MnZnSb (space group P21/m) by r²SCAN+rVV10 → heat of formation -0.13 eV per atom